Relaxed structures from a DFT study of interstitial C near the interface of amorphous Al2O3 on amorphous InGaZn4O7

They can include metastable forms and reference structures, such as a clean host or a free molecule. Learned potentials proposed many of the starting structures, and made any amorphous part.

A periodic cell (Al52CGa11In11O155Zn44, charge +1, net moment 1 μB), relaxed in HSE06:
274
Lattice="11 0 0 0 11 0 0 0 25.5228" pbc="T T T"
Al 3.774 1.486 0.105
O 2.399 0.457 0.184
Zn 4.157 4.4 0.293
O 8.914 8.118 0.312
Al 10.823 4.375 0.435
Zn 5.242 8.756 0.406
Ga 6.702 0.555 0.488
O 7.015 9.762 0.576
O 5.958 4.189 0.71
O 3.326 8.83 0.663
In 7.601 5.445 0.891
Zn 10.52 7.418 0.948
Zn 8.76 2.28 1.327
O 3.222 5.775 1.256
O 6.149 7.243 1.352
O 10.549 1.522 1.76
O 4.161 1.963 1.752
O 7.01 1.295 2.116
In 7.883 8.384 2.13
O 0.159 4.422 2.169
O 0.972 7.547 2.228
O 8.026 3.771 2.388
O 8.789 6.432 2.377
Zn 4.662 6.527 2.398
In 5.94 3.158 2.533
Zn 1.644 5.695 2.473
Zn 2.521 8.837 2.531
Zn 10.807 10.876 2.723
Ga 3.188 0.95 3
O 9.691 9.285 3.022
O 1.816 10.628 3.015
Zn 0.458 2.718 3.166
O 4.963 4.911 3.431
O 3.923 7.916 3.605
O 7.106 9.502 3.654
Zn 6.464 0.529 3.84
O 2.311 2.389 3.828
In 9.127 4.812 3.766
Zn 10.752 7.767 3.756
O 4.532 10.992 3.803
O 2.116 5.476 4.428
O 5.62 2.469 4.494
Zn 5.401 8.932 4.465
Ga 8.803 9.984 4.621
In 3.527 3.837 4.706
O 10.416 0.173 4.751
O 10.396 3.371 4.764
Zn 5.84 5.747 4.957
O 10.099 6.312 5.005
O 1.112 8.425 5.028
Zn 1.218 10.392 5.043
Zn 2.775 7.307 5.098
O 7.796 0.373 5.362
O 7.703 5.059 5.357
O 6.471 7.402 5.623
Zn 4.389 0.514 5.696
In 0.558 4.859 5.737
O 9.092 8.618 5.828
Zn 9.546 1.558 5.914
Ga 8.24 6.88 5.977
O 2.528 0.224 6.207
In 6.548 3.228 6.248
O 4.742 4.614 6.154
O 5.157 9.759 6.197
O 1.947 3.571 6.68
In 10.886 7.993 6.73
O 3.385 7.704 6.881
Zn 6.728 10.787 6.916
Zn 1.6 1.648 7.016
O 5.487 1.433 7.082
O 8.28 2.422 7.147
Zn 5.447 8.163 7.288
O 0.674 6.154 7.435
Zn 2.886 9.581 7.422
O 10.795 1.463 7.601
O 0.91 9.404 7.726
O 8.852 6.911 7.779
Zn 4.761 5.087 8.033
O 6.332 4.008 8.253
Zn 2.44 6.798 8.27
O 6.82 9.582 8.437
Zn 9.758 2.842 8.544
Ga 2.039 3.814 8.54
Zn 4.288 1.155 8.582
O 5.669 6.733 8.566
Zn 0.11 10.851 8.676
Zn 7.04 2.299 8.804
O 2.632 2.111 8.941
Zn 7.364 5.613 8.885
Zn 10.306 5.705 8.94
O 3.915 10.273 8.947
O 3.179 5.092 9.154
In 8.397 8.498 9.195
O 8.851 4.448 9.349
O 0.453 3.993 9.412
O 9.56 10.13 9.713
O 2.457 7.674 9.931
O 5.724 1.369 9.956
O 8.605 2.014 10.078
Zn 5.729 10.204 10.081
O 10.484 7.107 10.267
O 1.222 10.974 10.298
O 7.569 7.067 10.438
Zn 5.557 7.27 10.417
In 2.881 9.595 10.686
Ga 8.591 0.349 10.834
In 2.189 1.686 11.01
Ga 8.439 3.652 11.091
Ga 1.115 7.245 11.067
Zn 3.478 5.1 11.216
O 6.622 3.868 11.348
O 4.791 8.829 11.273
O 7.213 10.327 11.343
Ga 5.439 2.435 11.398
Zn 0.413 4.367 11.374
Zn 10.84 10.004 11.41
O 3.751 3.176 11.617
Zn 9.019 6.912 11.727
O 3.502 0.29 11.836
O 9.609 4.904 11.842
O 4.945 6.12 11.944
O 1.195 8.793 12.047
O 1.702 5.738 12.054
O 9.786 0.391 12.211
O 0.738 2.629 12.167
O 9.369 8.589 12.681
Zn 6.462 5.268 12.755
O 8.433 2.596 12.873
Zn 4.694 7.807 12.979
Zn 7.733 9.546 13.021
O 5.631 1.581 13.132
Ga 10.172 1.965 13.133
Al 4.12 0.492 13.438
O 7.965 6.168 13.634
Zn 0 8.529 13.664
Zn 9.639 5.24 13.782
Zn 4.25 3.251 13.929
O 2.972 7.49 13.882
Al 1.963 6.036 13.995
Ga 7.079 2.408 14.089
Zn 1.558 2.624 14.136
O 2.68 4.403 14.22
O 0.185 6.613 14.21
O 6.282 8.238 14.153
O 3.195 1.624 14.313
O 6.128 4.039 14.318
O 0.179 1.204 14.423
O 10.469 3.663 14.359
O 4.185 9.933 14.352
O 7.148 10.563 14.604
O 1.191 9.564 14.845
Al 2.812 8.868 14.947
Al 7.539 7.252 14.967
Al 5.743 9.68 15.255
Al 0.3 10.931 15.529
O 7.695 1.845 15.751
O 9.005 7.755 15.832
O 9.636 10.377 15.934
Al 8.055 0.146 15.954
Al 5.812 4.696 16.033
O 4.321 5.68 15.995
O 1.775 5.976 15.981
Al 0.12 6.651 16.026
O 4.513 3.228 16.125
Al 10.669 3.708 16.071
Al 2.918 4.402 16.091
O 1.421 3.218 16.211
O 6.883 6.292 16.307
O 10.004 5.359 16.528
O 5.242 0.113 16.556
O 3.12 8.341 16.599
O 6.327 8.863 16.726
Al 9.674 8.916 16.927
O 0.824 0.438 17.049
Al 4.74 1.747 17.04
O 7.268 4.074 16.993
O 0.26 8.128 17.047
O 9.761 2.778 17.182
Al 1.523 1.919 17.422
Al 8.366 5.392 17.385
Al 3.423 6.472 17.353
Al 7.875 2.469 17.518
O 7.639 0.025 17.7
Al 6.353 7.455 17.831
Al 1.831 8.582 17.824
O 3.189 1.51 17.892
O 2.991 4.696 17.882
Al 5.989 10.241 17.98
O 6.007 2.322 18.216
O 4.971 6.501 18.415
O 7.754 6.614 18.628
O 2.336 7.124 18.617
O 9.329 9.346 18.613
O 0.96 2.867 18.8
O 2.157 9.982 18.794
Al 10.114 3.015 19.035
O 9.074 4.501 18.958
O 8.744 1.841 19.071
O 5.831 8.805 19.073
Al 8.819 0.073 19.19
Al 3.214 0.32 19.203
O 4.967 0.112 19.343
Al 2.257 4.065 19.3
Al 5.415 3.095 19.654
Al 8.384 5.666 20.023
O 0.595 8.355 20.009
Al 9.858 8.394 19.995
O 3.647 3.137 20.066
O 1.099 5.151 20.145
Al 5.035 6.05 20.097
O 10.541 0.042 20.341
O 6.133 4.647 20.296
Al 1.905 6.905 20.318
Al 1.143 10.012 20.382
O 9.657 6.748 20.53
Al 4.824 8.799 20.531
O 7.599 10.888 20.474
O 2.324 0.382 20.739
O 3.447 5.8 20.712
Al 5.987 0.444 20.891
O 10.527 2.953 20.893
O 3.109 8.47 20.941
O 5.679 2.172 21.125
O 5.656 7.319 21.246
O 8.835 8.874 21.386
Al 0.497 4.265 21.531
Al 10.659 1.348 21.63
O 5.148 10.073 21.667
Al 3.948 2.769 21.843
O 7.987 5.568 21.771
Al 8.978 7.233 22.143
Al 8.323 10.48 22.088
O 2.127 3.691 22.236
Al 6.443 4.519 22.212
O 1.644 6.726 22.152
O 1.039 9.685 22.288
O 9.132 1.087 22.43
Al 2.296 0.304 22.524
O 4.657 4.287 22.519
Al 3.199 5.542 22.498
Al 2.509 8.356 22.667
O 3.817 1.249 22.759
O 6.751 0.404 22.865
O 0.905 1.321 22.897
O 10.566 4.911 22.931
Al 5.618 7.473 23.035
O 7.632 3.436 23.073
O 10.323 7.563 23.248
O 3.906 7.131 23.301
Al 7.835 1.714 23.435
Al 5.021 10.688 23.376
O 7.713 7.418 23.548
O 3.197 9.957 23.529
Al 8.909 4.601 23.65
Al 10.755 9.275 23.62
O 6.265 5.82 23.661
Al 0.635 6.402 23.69
O 8.971 9.843 23.675
Al 1.946 3.511 24.031
O 5.878 8.979 23.984
O 2.252 5.293 24.085
C 7.513 6.146 24.089
O 1.605 8.07 24.293
Al 7.867 8.941 24.701
O 3.407 2.977 24.817
O 5.119 0.495 25.046
O 0.402 10.14 25.026
O 0.658 3.084 25.111
Al 2.19 9.769 25.109
O 8.011 1.502 25.151
Zn 2.827 6.93 25.314
O 9.159 4.174 25.379
O 0.183 5.985 25.384
Zn 0.51 1.115 25.453

A periodic cell (Al52CGa11In11O155Zn44, charge +1, net moment 1 μB), relaxed in HSE06:
274
Lattice="11 0 0 0 11 0 0 0 25.5228" pbc="T T T"
Zn 0.496 1.04 0.122
Al 3.742 1.401 0.118
O 5.632 3.991 0.154
Zn 3.626 4.268 0.215
O 8.881 8.031 0.337
O 2.408 0.338 0.355
Al 10.826 4.361 0.359
Zn 5.255 8.703 0.395
Ga 6.722 0.517 0.513
O 7.029 9.727 0.582
O 3.346 8.752 0.685
In 7.789 5.642 0.834
Zn 10.604 7.534 0.865
Zn 8.732 2.358 1.3
O 3.129 5.744 1.289
O 6.16 7.197 1.38
O 4.074 2.028 1.731
O 10.476 1.527 1.837
O 6.951 1.368 2.099
O 0.08 4.407 2.123
O 7.845 3.935 2.195
O 0.934 7.594 2.243
In 7.866 8.416 2.17
In 5.823 3.193 2.365
Zn 4.591 6.542 2.354
Zn 1.53 5.718 2.468
O 8.81 6.499 2.496
Zn 2.491 8.853 2.551
Zn 10.769 10.894 2.818
Ga 3.115 0.954 2.992
O 9.638 9.316 3.042
O 1.761 10.623 3.07
Zn 0.412 2.748 3.169
O 4.933 4.89 3.312
O 3.891 7.906 3.607
O 7.048 9.567 3.641
In 9.038 4.799 3.744
Zn 10.654 7.745 3.745
O 4.481 0.029 3.78
O 2.257 2.405 3.808
Zn 6.402 0.626 3.856
O 5.622 2.529 4.405
O 2.056 5.469 4.409
Zn 5.378 8.926 4.448
Ga 8.733 10.005 4.643
O 10.313 3.391 4.727
In 3.49 3.843 4.657
O 10.362 0.164 4.813
Zn 5.813 5.723 4.871
O 10.025 6.3 5.042
O 1.038 8.386 5.02
Zn 2.718 7.304 5.095
Zn 1.144 10.345 5.123
O 7.641 5.026 5.326
O 7.739 0.41 5.369
O 6.43 7.379 5.569
Zn 4.314 0.472 5.686
In 0.5 4.858 5.735
O 9.022 8.621 5.822
Zn 9.491 1.543 5.961
Ga 8.195 6.868 5.958
O 4.696 4.64 6.09
O 2.474 0.211 6.225
In 6.498 3.212 6.22
O 5.139 9.751 6.175
O 1.888 3.575 6.67
In 10.814 7.971 6.729
O 3.338 7.716 6.873
Zn 6.672 10.812 6.923
O 5.408 1.445 7.023
Zn 1.57 1.649 7.04
O 8.233 2.435 7.165
Zn 5.401 8.16 7.26
O 0.634 6.149 7.438
Zn 2.825 9.576 7.462
O 10.757 1.472 7.617
O 0.836 9.427 7.671
O 8.81 6.916 7.765
Zn 4.724 5.115 7.981
O 6.287 4.029 8.212
Zn 2.397 6.796 8.262
O 6.783 9.608 8.436
Ga 2.008 3.826 8.532
O 5.647 6.747 8.544
Zn 4.268 1.175 8.575
Zn 9.742 2.853 8.567
Zn 0.076 10.852 8.688
Zn 7.032 2.358 8.826
O 2.596 2.116 8.916
Zn 7.334 5.62 8.873
O 3.883 10.292 8.944
Zn 10.28 5.708 8.959
O 3.158 5.104 9.128
In 8.357 8.515 9.18
O 0.428 4.001 9.419
O 8.815 4.458 9.353
O 9.527 10.135 9.716
O 5.712 1.394 9.939
O 2.426 7.701 9.908
O 8.593 2.032 10.097
Zn 5.711 10.226 10.089
O 10.478 7.118 10.268
O 1.2 10.974 10.299
O 7.553 7.08 10.43
Zn 5.538 7.275 10.403
In 2.866 9.606 10.7
Ga 8.575 0.363 10.845
In 2.177 1.691 10.999
Ga 8.435 3.668 11.115
Ga 1.11 7.254 11.071
Zn 3.478 5.096 11.219
O 4.779 8.834 11.26
Ga 5.421 2.447 11.401
O 6.616 3.873 11.357
Zn 0.412 4.383 11.385
Zn 10.809 9.988 11.418
O 7.19 10.356 11.361
O 3.728 3.174 11.554
Zn 9.009 6.934 11.725
O 3.506 0.306 11.831
O 9.607 4.927 11.843
O 4.946 6.127 11.937
O 1.708 5.75 12.055
O 1.199 8.803 12.05
O 9.783 0.407 12.21
O 0.737 2.643 12.161
O 9.388 8.622 12.657
Zn 6.462 5.282 12.765
O 8.459 2.631 12.899
Zn 4.706 7.819 12.976
Zn 7.732 9.55 13.025
O 5.638 1.606 13.141
Ga 10.19 1.972 13.133
Al 4.122 0.512 13.437
O 7.973 6.196 13.632
Zn 0.007 8.555 13.68
Zn 9.645 5.263 13.789
O 2.988 7.506 13.883
Zn 4.291 3.246 14.025
Al 1.98 6.049 14.007
Ga 7.103 2.418 14.109
Zn 1.573 2.671 14.138
O 6.301 8.265 14.132
O 2.728 4.424 14.229
O 0.198 6.645 14.214
O 3.195 1.644 14.307
O 6.157 4.054 14.334
O 4.198 9.954 14.348
O 0.201 1.237 14.427
O 10.533 3.719 14.37
O 7.176 10.575 14.618
O 1.214 9.592 14.85
Al 2.831 8.886 14.948
Al 7.541 7.273 14.977
Al 5.755 9.703 15.252
Al 0.343 10.973 15.543
O 7.755 1.853 15.763
O 9.005 7.81 15.822
Al 8.087 0.15 15.968
O 4.348 5.698 16.033
O 1.785 5.977 15.973
Al 0.149 6.672 16.03
O 9.684 10.412 15.952
Al 10.731 3.769 16.084
Al 2.945 4.438 16.121
Al 5.858 4.731 16.052
O 4.56 3.242 16.162
O 1.471 3.25 16.236
O 6.878 6.32 16.306
O 5.277 0.139 16.555
O 10.037 5.401 16.564
O 3.144 8.361 16.597
O 6.277 8.847 16.718
Al 9.703 8.94 16.929
O 7.333 4.105 16.966
O 0.285 8.143 17.05
O 0.885 0.486 17.055
Al 4.806 1.768 17.093
O 9.836 2.83 17.191
Al 3.488 6.485 17.417
Al 1.577 1.965 17.457
Al 7.954 2.519 17.507
Al 8.424 5.399 17.465
O 7.672 10.952 17.702
Al 6.386 7.447 17.846
Al 1.861 8.589 17.809
O 3.24 1.53 17.927
O 3.024 4.724 17.913
Al 6.011 10.218 17.959
O 6.122 2.312 18.221
O 4.981 6.557 18.485
O 7.773 6.615 18.636
O 2.377 7.161 18.642
O 9.412 9.361 18.629
O 2.147 9.975 18.809
O 1.038 2.889 18.864
O 8.818 1.813 19.026
Al 10.16 3.032 19.04
O 9.057 4.469 19.003
O 5.921 8.818 19.097
Al 8.858 0.06 19.179
Al 3.234 0.299 19.193
O 4.988 0.087 19.317
Al 2.369 4.096 19.375
Al 5.653 3.155 19.675
Al 9.861 8.326 19.977
O 3.842 3.195 20.084
O 6.374 4.732 20.077
O 1.136 5.22 20.096
Al 8.196 5.52 20.129
Al 5.136 5.99 20.149
O 0.603 8.338 20.097
Al 1.953 6.917 20.339
O 10.599 0.093 20.383
Al 1.133 10.021 20.391
O 9.552 6.704 20.46
Al 4.887 8.752 20.528
O 7.68 10.89 20.502
O 2.36 0.373 20.738
Al 6.034 0.393 20.819
O 3.535 5.729 20.774
O 10.527 2.995 20.902
O 3.164 8.431 20.976
O 5.81 2.116 21.095
O 5.718 7.302 21.268
O 8.934 8.87 21.42
Al 0.478 4.361 21.466
Al 10.723 1.404 21.636
O 5.225 10.042 21.655
Al 4.179 2.68 21.793
O 8.3 5.478 21.991
O 2.086 3.769 22.127
Al 9.047 7.182 22.131
Al 8.406 10.472 22.108
O 1.675 6.681 22.181
O 1.073 9.755 22.321
Al 2.377 0.273 22.509
O 9.225 1.11 22.498
Al 3.14 5.402 22.534
O 3.936 1.177 22.695
Al 2.562 8.306 22.693
O 4.597 4.12 22.784
O 6.845 0.337 22.941
O 1.078 1.481 22.895
O 10.658 4.834 22.99
Al 5.604 7.453 23.03
O 3.903 7.076 23.337
O 10.373 7.518 23.265
O 7.459 3.365 23.416
Al 5.095 10.659 23.367
Al 7.903 1.651 23.52
Al 8.85 4.613 23.488
O 7.721 7.418 23.549
Al 10.805 9.237 23.616
O 3.237 9.948 23.56
Al 0.663 6.31 23.707
O 9.032 9.821 23.709
Al 1.72 3.122 23.788
O 6.21 5.903 23.828
Al 5.917 4.11 23.94
O 5.871 8.953 23.997
O 2.259 5.165 24.14
C 7.486 6.213 24.179
O 1.626 8.07 24.296
O 3.177 2.735 24.715
Al 7.893 8.924 24.695
O 0.421 10.109 25.049
O 5.141 0.489 25.059
O 0.559 2.966 25.111
Al 2.214 9.71 25.134
O 8.109 1.39 25.225
O 9.161 4.249 25.296
Zn 2.854 6.881 25.279
O 0.232 6 25.422

A periodic cell (Al52CGa11In11O155Zn44), relaxed in HSE06:
274
Lattice="11 0 0 0 11 0 0 0 25.5228" pbc="T T T"
Al 3.786 1.481 0.096
O 2.415 0.448 0.199
Zn 4.13 4.405 0.275
Al 10.856 4.333 0.431
O 9.009 8.266 0.365
Zn 5.245 8.781 0.401
Ga 6.714 0.561 0.473
O 7.019 9.768 0.555
O 5.909 4.226 0.747
O 3.321 8.831 0.661
In 7.537 5.558 0.831
Zn 10.478 7.322 0.989
Zn 8.755 2.398 1.207
O 3.21 5.793 1.251
O 6.116 7.335 1.454
O 4.146 1.972 1.748
O 10.529 1.548 1.756
O 7.009 1.325 2.093
In 7.892 8.442 2.136
O 0.171 4.427 2.171
O 0.961 7.544 2.248
O 8 3.844 2.356
Zn 4.633 6.543 2.41
O 8.838 6.497 2.379
In 5.941 3.186 2.526
Zn 1.646 5.703 2.467
Zn 2.497 8.841 2.51
Zn 10.769 10.911 2.723
Ga 3.176 0.96 2.982
O 1.797 10.642 3.011
O 9.683 9.324 3.079
Zn 0.438 2.725 3.166
O 4.928 4.93 3.452
O 3.89 7.942 3.62
In 9.11 4.85 3.735
O 7.1 9.542 3.678
O 4.524 0.012 3.8
Zn 6.47 0.558 3.816
O 2.298 2.392 3.84
Zn 10.734 7.78 3.751
O 2.091 5.49 4.442
Zn 5.375 8.969 4.442
O 5.634 2.48 4.487
In 3.508 3.855 4.7
Ga 8.796 10.01 4.658
O 10.416 0.212 4.774
O 10.372 3.404 4.76
Zn 5.824 5.766 4.958
O 10.064 6.349 5.033
O 1.093 8.45 5.035
Zn 1.22 10.418 5.011
Zn 2.752 7.323 5.098
O 7.687 5.069 5.348
O 7.787 0.405 5.381
O 6.468 7.417 5.626
Zn 4.382 0.54 5.683
In 0.53 4.878 5.739
Zn 9.532 1.587 5.916
O 9.067 8.66 5.897
Ga 8.237 6.89 5.978
O 2.52 0.232 6.208
In 6.546 3.248 6.237
O 4.728 4.617 6.158
O 5.128 9.769 6.198
O 1.916 3.581 6.685
In 10.885 8.02 6.729
O 3.372 7.704 6.884
Zn 6.706 10.793 6.909
Zn 1.579 1.656 6.999
O 5.477 1.448 7.082
O 8.279 2.455 7.154
Zn 5.434 8.162 7.272
O 0.654 6.17 7.441
Zn 2.894 9.591 7.409
O 10.786 1.465 7.616
O 8.814 6.894 7.794
O 0.925 9.385 7.774
Zn 4.748 5.096 8.031
O 6.322 4.021 8.253
Zn 2.421 6.809 8.274
O 6.8 9.597 8.437
Ga 2.026 3.815 8.541
Zn 4.277 1.163 8.578
Zn 9.752 2.85 8.552
O 5.654 6.743 8.567
Zn 0.111 10.851 8.679
Zn 7.028 2.31 8.796
O 2.622 2.114 8.944
Zn 7.358 5.623 8.875
Zn 10.293 5.712 8.941
O 3.905 10.281 8.952
O 3.167 5.093 9.155
In 8.374 8.505 9.177
O 0.441 3.998 9.416
O 8.84 4.454 9.361
O 9.548 10.127 9.708
O 5.717 1.375 9.953
O 2.469 7.66 9.95
O 8.591 2.016 10.078
Zn 5.717 10.212 10.082
O 10.488 7.101 10.279
O 1.212 10.974 10.309
O 7.561 7.081 10.441
Zn 5.548 7.275 10.417
In 2.87 9.594 10.684
Ga 8.582 0.349 10.829
In 2.187 1.685 11.011
Ga 8.43 3.654 11.094
Ga 1.117 7.238 11.077
Zn 3.475 5.098 11.215
O 4.784 8.833 11.277
O 7.201 10.335 11.347
Ga 5.433 2.433 11.402
O 6.615 3.866 11.356
Zn 0.404 4.367 11.376
Zn 10.823 9.991 11.408
O 3.746 3.173 11.613
Zn 9.015 6.916 11.724
O 3.502 0.287 11.835
O 9.601 4.903 11.849
O 4.941 6.121 11.944
O 1.191 8.793 12.048
O 1.699 5.729 12.06
O 9.78 0.393 12.202
O 0.734 2.628 12.165
O 9.369 8.598 12.673
Zn 6.457 5.27 12.76
O 8.431 2.594 12.876
Zn 4.689 7.808 12.981
Zn 7.726 9.543 13.019
O 5.628 1.577 13.136
Ga 10.17 1.961 13.131
Al 4.118 0.482 13.439
O 7.962 6.173 13.633
Zn 10.998 8.533 13.667
Zn 9.634 5.239 13.787
Zn 4.254 3.238 13.944
O 2.967 7.484 13.883
Al 1.959 6.027 13.998
Ga 7.08 2.403 14.094
Zn 1.557 2.619 14.135
O 2.688 4.395 14.214
O 0.178 6.617 14.198
O 6.278 8.237 14.153
O 3.19 1.614 14.309
O 6.132 4.035 14.318
O 0.177 1.193 14.416
O 10.475 3.66 14.353
O 4.183 9.924 14.356
O 7.152 10.554 14.607
O 1.195 9.561 14.845
Al 7.533 7.252 14.971
Al 2.811 8.857 14.956
Al 5.742 9.68 15.264
Al 0.301 10.926 15.532
O 7.701 1.834 15.751
O 9.004 7.755 15.828
O 9.642 10.364 15.936
Al 8.06 0.135 15.958
Al 5.815 4.692 16.035
O 4.32 5.674 15.997
O 1.76 5.954 15.961
Al 0.117 6.648 16.015
O 4.519 3.218 16.122
Al 10.678 3.706 16.067
Al 2.916 4.399 16.09
O 1.428 3.208 16.202
O 6.878 6.286 16.303
O 5.255 0.104 16.55
O 10.001 5.355 16.508
O 3.116 8.322 16.603
O 6.321 8.85 16.731
Al 9.675 8.905 16.938
O 0.822 0.441 17.048
Al 4.753 1.738 17.044
O 7.278 4.069 16.977
O 0.263 8.117 17.039
O 9.768 2.777 17.172
Al 1.533 1.915 17.423
Al 8.372 5.386 17.376
Al 3.446 6.461 17.373
Al 7.884 2.468 17.518
O 7.649 -0.001 17.698
Al 6.36 7.452 17.846
Al 1.827 8.562 17.839
O 3.197 1.496 17.88
O 2.992 4.689 17.877
Al 5.995 10.23 17.991
O 6.023 2.318 18.205
O 4.987 6.486 18.425
O 7.788 6.627 18.605
O 2.342 7.103 18.618
O 9.341 9.326 18.623
O 0.97 2.869 18.791
O 2.171 9.975 18.781
O 9.083 4.5 18.94
Al 10.123 3.012 19.031
O 8.757 1.828 19.056
O 5.832 8.791 19.086
Al 8.835 0.059 19.191
Al 3.229 0.309 19.199
O 4.984 0.117 19.318
Al 2.273 4.063 19.311
Al 5.426 3.077 19.655
Al 8.421 5.688 20.003
O 0.609 8.352 19.984
Al 9.867 8.377 20.02
O 3.653 3.112 20.055
O 1.099 5.142 20.14
Al 5.045 6.02 20.112
O 10.55 0.031 20.325
O 6.122 4.618 20.276
Al 1.91 6.89 20.324
Al 1.155 10.003 20.376
O 9.706 6.73 20.549
O 7.605 10.868 20.459
Al 4.836 8.755 20.561
O 2.335 0.369 20.728
O 3.443 5.777 20.698
Al 5.994 0.422 20.887
O 10.535 2.944 20.877
O 3.112 8.445 20.939
O 5.676 2.139 21.114
O 5.649 7.287 21.273
O 8.813 8.841 21.386
Al 0.5 4.255 21.529
Al 10.662 1.338 21.617
O 5.132 10.069 21.648
O 7.925 5.637 21.69
Al 3.974 2.754 21.837
Al 8.324 10.455 22.082
O 2.137 3.686 22.221
Al 6.474 4.572 22.236
O 1.657 6.712 22.154
Al 8.942 7.191 22.177
O 1.045 9.674 22.272
O 9.131 1.068 22.397
Al 2.301 0.296 22.515
O 4.668 4.281 22.498
Al 3.213 5.523 22.496
Al 2.52 8.339 22.669
O 6.754 0.382 22.84
O 3.817 1.239 22.753
O 0.913 1.321 22.872
O 10.582 4.888 22.93
O 7.671 3.433 23.019
Al 5.681 7.399 23.091
O 10.332 7.553 23.238
O 3.926 7.105 23.315
Al 7.833 1.716 23.387
Al 5.03 10.651 23.372
O 3.196 9.948 23.523
O 7.741 7.414 23.615
Al 10.764 9.258 23.621
Al 8.927 4.587 23.703
O 6.302 5.76 23.678
Al 0.629 6.384 23.685
O 8.991 9.844 23.66
Al 1.97 3.49 24.012
O 5.852 8.966 23.973
O 2.26 5.276 24.087
C 7.616 6.07 24.19
O 1.606 8.062 24.288
Al 7.915 8.927 24.705
O 3.44 2.963 24.786
O 5.123 0.481 25.039
O 0.423 10.159 24.998
O 7.995 1.498 25.103
O 0.73 3.055 25.135
Al 2.196 9.767 25.101
Zn 2.871 6.933 25.275
O 9.22 4.024 25.385
O 0.159 5.951 25.373
Zn 0.521 1.105 25.468
